cubic NaBa₂O₆Br (Fm3̄m, #225) / PBEsol / modulus of rigidity (Hill average): 52.22 GPa / aggregate Young's modulus Y (VRH): 131.4 GPa / stiffness matrix element C11: 163.1 GPa / stiffness matrix element C12: 54.05 GPa / stiffness matrix element C44: 50.74 GPa
trigonal Cu₂TiN₂ (P3̄m1, #164) / HISS / stiffness matrix element C33: 194.0 GPa / stiffness matrix element C44: 91.71 GPa / Voigt-Reuss-Hill Poisson ratio ν_VRH: 0.264 / longitudinal sound velocity vl (polycrystalline): 6.842 km/s / shear sound speed (polycrystalline): 3.876 km/s / elastic-constant Debye temperature TD: 594.0 K
orthorhombic ScHfNO₂ (I2₁2₁2₁, #24), (001) in-plane biaxial strain of +2%, no out-of-plane cell relaxation / HSE06 / calculated minimum direct band gap: 3.856 eV / harmonic average of the effective mass of holes over crystal directions: 0.906 m_e / ΔE vs. the undeformed cell: 15.15 meV/atom / mean in-plane stress σ∥ (positive = tensile): 9.946 GPa
tetragonal cadmium silicon diphosphide (I4̄2d, #122) / mTASK / electron effective mass: 0.35 m_e